DFT results

At the r2SCAN+rVV10 level, the reaction HCl(g) → Cl(surface) + 1/2 H2(g) on Ge(111) bearing one Cl per top Ge atom, following adsorption of 4.8 Cl per nm² (cell area 1.25 nm²) (remark: this method missed its lab check on metals; a rebuilt layer, which a real surface needn't reach) shows a mean ΔE_rxn from zero up to this coverage of -0.06 eV.

At the RPBE//r2SCAN+rVV10 level, the reaction 1/2 I2(g) → I(surface) on silicon (111) surface, initially bare with a (2×2) adatom and rest-atom structure, with 3.9 × 10¹⁴ I atoms/cm² adsorbed (cell area 1.53 nm²) (remark: r2SCAN+rVV10 missed its lab check on metals; a rebuilt layer, which a real surface needn't reach) shows a mean ΔE_rxn from zero up to this coverage of -1.58 eV and a mean ΔE_rxn from 2.6 nm⁻² up to this coverage of -1.60 eV.

At the r2SCAN+rVV10 level, the reaction O(surface) + Cl2(g) → 2 Cl(surface) + 1/2 O2(g) on initially clean m-ZrO2(001) after O → 2 Cl exchange at 0.9 O/nm² (rearranged structure) (cell area 1.07 nm²) (remark: not checked against measurements) shows a mean ΔE_rxn from zero up to this coverage of -2.45 eV.

According to r2SCAN+rVV10, the reaction H(surface) + HBr(g) → Br(surface) + H2(g) on diamond(100)-(2×1), with one H on each dimer atom, after replacing 15.8 H per nm² by Br (1.01 nm² cell) (remark: this method missed its lab check on metals; a rebuilt layer, which a real surface needn't reach) has a mean ΔE_rxn from zero up to this coverage of 2.11 eV and a mean ΔE_rxn from 11.9 nm⁻² up to this coverage of 3.16 eV.

According to r2SCAN+rVV10, the reaction HF(g) → F(surface) + 1/2 H2(g) on F-adsorbed GaN(10-10) (θ = 8.1 F/nm², initially adsorbate-free surface) (cell area 0.99 nm²) (remark: not checked against measurements; a rebuilt layer, which a real surface needn't reach) has a mean ΔE_rxn from zero up to this coverage of -0.77 eV.

According to HSE06//r2SCAN+rVV10, the reaction HF(g) → F(surface) + 1/2 H2(g) on F-adsorbed GaAs(110) (θ = 4.4 F/nm², initially adsorbate-free surface) (cell area 1.35 nm²) (remark: r2SCAN+rVV10 missed its lab check on metals; a rebuilt layer, which a real surface needn't reach) has a mean ΔE_rxn from zero up to this coverage of -0.45 eV.